Al(CH3)3I adsorbate on Mo(111) by RPBE//rev-vdW-DF2 (remark: the same calculation in rev-vdW-DF2 missed its lab check) -> formation energy referenced to solid Al and gas-phase CH4, HI and H2 0.03 eV
formation of solid rhodium from Rh(CH2CHCH2)3(g) and 9 HCOOH(g) with release of 18 CO(g) and 33/2 H2(g) by ωB97M-V with measured sublimation enthalpies (remark: this method missed its lab check) -> enthalpy of reaction at 298 K 12.59 eV
amorphous InGaZnO4 cooled from the melt at 270 K/ps, O atom (bonded to 2 Ga and 1 Zn at 1.81 to 1.94 Å), quenched structure 6, no defects by r2SCAN with semicore states (remark: such values missed their lab check; a learned potential made the glass) -> ¹⁷O NMR quadrupolar coupling parameter C_Q 4.19 MHz
indium gallium oxide (amorphous, 1 In per 1 Ga), Ga atom (bonded to 4 O; 2.63 Å from the defect) at interstitial H (charge +1; as a hydroxyl; nearest metals Ga at 2.5 Å, Ga at 2.6 Å, In at 2.7 Å, In at 3.0 Å and In at 3.0 Å) by HSE06 on r2SCAN geometries (remark: such values missed their lab check; a learned potential made the glass) -> ⁷¹Ga quadrupole coupling C_Q (eQV_zz/h) 10.0 MHz